According to transition-state theory on rev-vdW-DF2//r2SCAN+rVV10, the etch step (*GeH)(*Si)2Si(OH) + HBr(g) → (*GeH)(*Si)2SiBr + H2O(g) (HBr replacing OH) on dimer-reconstructed (100) face of Si₀.₅Ge₀.₅ with OH bound to each dimer's silicon atom and H to its germanium partner, alternating sides along the row (1.22 nm² surface cell, reaction at Si breaking its 1.66 Å bond, initial-state bond distances 1.66 Å (O), 2.35 Å (Si), 2.36 Å (Si) and 2.47 Å (Ge)) (remark: r2SCAN+rVV10 missed its lab check on barriers; one random arrangement of the alloy) has a log10 of the reaction rate per free site in s⁻¹ from the gas phase at 1 Torr and 25 °C of -1.7, a log10 of the reaction rate per free site in s⁻¹ from the gas phase at 1 Torr and 250 °C of 0.0, a log10 of the reaction rate per free site in s⁻¹ from the gas phase at 1 Torr and 600 °C of 1.0, a decadic logarithm of the barrier-crossing rate constant in s⁻¹ from the adsorbed state at 25 °C of 1.5, a decadic logarithm of the barrier-crossing rate constant in s⁻¹ from the adsorbed state at 250 °C of 6.3 and a decadic logarithm of the barrier-crossing rate constant in s⁻¹ from the adsorbed state at 600 °C of 8.8.
At the DFT-r2SCAN level, interstitial V in Ta2N (P-31m) (remark: not checked against measurements) shows a solution energy of V relative to bulk V of 6.51 eV.
At the HSE06 on r2SCAN+rVV10 geometries level, the polar Pca2₁ phase of HfO₂ with 12.5 cat.% Gd and compensating vacancies on 3.12% of O sites ((001) film, equibiaxial strain -2%, one SQS realization, cell contents Hf₂₈Gd₄O₆₂) (remark: not checked against measurements; 4f levels left out) shows a calculated band gap (counting any defect levels) of 5.5 eV.
According to transition-state theory on HSE06-D3(BJ)//r2SCAN+rVV10, the reaction Si-H* + SiH2(NMe2)2 → Si-SiH2(NMe2)* + HNMe2 (ligand exchange on a hydrogen-ended surface) on Si(100)-(2×1) with a monolayer of hydrogen (one H on every dimerized Si) (1.18 nm² supercell) (remark: not checked against measurements; a higher saddle may lie on the way) has a decadic logarithm of the unimolecular rate constant (s⁻¹) for reaction of the adsorbed complex at 100 °C of -1.6, a decadic logarithm of the unimolecular rate constant (s⁻¹) for reaction of the adsorbed complex at 200 °C of 1.3, a decadic logarithm of the unimolecular rate constant (s⁻¹) for reaction of the adsorbed complex at 300 °C of 3.2 and a decadic logarithm of the unimolecular rate constant (s⁻¹) for reaction of the adsorbed complex at 400 °C of 4.5.
According to DFT-r2SCAN, the aluminum–fluorine complex (Al(Sc)–F(O)) in cubic Sc₂O₃ (charge +1, C1 symmetry, atom: the defect's F, with 3 Sc, 1 Al and 3 O as neighbours) has an Einstein frequency along the stiffest axis (all other atoms fixed) of 375 cm^-1, an Einstein-oscillator wavenumber ν̃_E for one atom vibrating along its second-stiffest axis in an otherwise rigid lattice of 299 cm^-1 and a ν̃_E (softest axis, all other atoms fixed) of 196 cm^-1.
According to r2SCAN+rVV10, the etch step *AsH2 + *AsH → *As + AsH3(g) (AsH3 forming from AsH2 and a neighbouring AsH; once the site has reacted with 3 HBr) on clean (110) facet of GaAs (1.35 nm² surface cell) has a Δμ_⊥ per cell (initial surface → TS, outward positive) of 0.19 e Å.
According to PW6B95-D3(BJ)//ωB97X-D3(BJ), the reaction of ScHBr₂ with H₂ to form ScH₂Br and HBr in the gas phase (remark: the same calculation in ωB97M-V missed its lab check on transition metals' reaction enthalpies) has an enthalpy change of the reaction at 298 K of 220.3 kJ/mol.
According to DFT-PBEsol, antipolar Pbca-HfO₂ with 6.25% of the host cations replaced by gadolinium and 1.56% of the oxygen sites left vacant to compensate (epitaxially strained to the (001) plane of the polar phase at 0% biaxial strain, in its own lowest-energy orientation, single Hf₃₀Gd₂O₆₃ SQS) (remark: not checked against measurements) has a ΔE vs. polar Pca21 film of -11.6 meV per formula unit.
According to DFT-r2SCAN, the sodium–titanium complex (Na(Mg)–Ti(Mg)) in B1 MgO (most stable configuration of each charge state) (remark: not checked against measurements) has an Ω_rel at q = 0 of 5.9 Å^3.
At the DFT-HSE06 level, an interface-adjacent H interstitial at the coherent Al₀.₂₅Ga₀.₇₅As/GaAs(001) heterointerface (5.6 Å into the Al0.25Ga0.75As from interface 1, bonded to 1 As + 1 Ga at charge +1, bonded to 1 Al at charge -1) (remark: one site in one model; a metastable level; its depth differs with its charge; this method missed its lab check; includes rebonding) shows a ΔQ between the relaxed geometries of charge states 0 and -1 of 8.7 amu^½ Å.
At the level of a mean-field microkinetic model on r2SCAN+rVV10//rev-vdW-DF2 (worse than guessing on published processes), Ru growth on Ru(101̄1) by thermal ALD with sequential pulses of Ru(DMPD)(EtCp) (DER) and NH₃ (doses: 10 Pa for 2 s then 100 Pa for 10 s, with 5 s purges, dmpd: 2,4-dimethylpentadienyl) (remark: this model missed its lab check; the model has no sink for the precursor's carbon, so any that stays limits growth; no growth of Ru, with solid C favoured; that may be false, as this functional puts deposition too far uphill) shows a net number of Ru atoms deposited per unit area per cycle at 100 °C of 0.00 atoms/nm², a net number of Ru atoms deposited per unit area per cycle at 200 °C of 0.00 atoms/nm² and a net number of Ru atoms deposited per unit area per cycle at 300 °C of 0.00 atoms/nm².
At the DFT-HSE06 level, cadmium on the gallium site (Cd(Ga)) in beta-Ga₂O₃ (charge 0, spin 1/2, on the Ga site with 6 O at a mean 2.00 Å, about C1 symmetry, nucleus: Cd with 6 O at 2.11 to 2.26 Å, part of the defect, 2.17 Å from the atom with the most spin) (remark: the isotropic part lacks core polarization) shows a principal component of the ¹¹¹Cd A tensor smallest in absolute value of 323 MHz, a cadmium-111 principal hyperfine constant of middle magnitude of 481 MHz and a ¹¹¹Cd principal hyperfine coupling of largest magnitude of 500 MHz.